DFT results

- non-crystalline Ga-Zn oxide of metal composition Ga:Zn = 2:1, Ga atom (with a share of the trapped electrons; neighbours O at 1.88, 1.88 and 1.89 Å; nearest metal Ga at 2.39 Å; 1.35 Å from the defect) at an O vacancy (charge 0; the missing O was bonded to 3 Ga; nearest metals Ga at 1.4 Å, Ga at 1.9 Å, Ga at 2.7 Å, Zn at 3.2 Å and Ga at 3.5 Å): DFT (r2SCAN) (remark: not checked against measurements; a learned potential made the glass; with the core hole its sign may differ) Ga 1s BE shift (initial state only) vs. mean Ga BE of the defect-free film -0.27 eV, defect-induced initial-state shift in the Ga 1s binding energy of the same atom -0.54 eV
- non-crystalline In-Ga oxide of metal composition In:Ga = 1:2, Ga atom (bonded to 4 O; 3.66 Å from the defect) at an O vacancy with one H 3.4 Å away (charge +1; as H on metal; the missing O was bonded to 1 In and 3 Ga; the metals nearest to the vacant site are Ga at 1.8 Å, Ga at 2.0 Å, Ga at 2.2 Å, In at 2.7 Å and Ga at 3.3 Å): DFT (r2SCAN) (remark: not checked against measurements; a learned potential made the glass; without the cell's charged background, about 0.2 eV higher per unit of positive charge; with the core hole its sign may differ) Ga 1s BE shift (initial state only) vs. mean Ga BE of the defect-free film 0.16 eV, defect-induced initial-state shift in the Ga 1s binding energy of the same atom 0.27 eV